DFT results

- PdN$_{2}$Se [Cmcm]: r²SCAN+rVV10 (remark: elastically unstable) density 3.83 g/cm³
- FeWN$_{2}$ [P6$_{3}$/mmc]: r2SCAN density 11.3 g/cm³
- BaYSn$_{2}$ [P4/mmm]: r2SCAN (remark: elastically unstable) density 6.00 g/cm³
- RbMnCl$_{3}$·2H$_{2}$O [P$\bar{1}$]: r²SCAN+U density 2.63 g/cm³ [experiment: density = 2.62 g/cm³ (β, X-ray density)]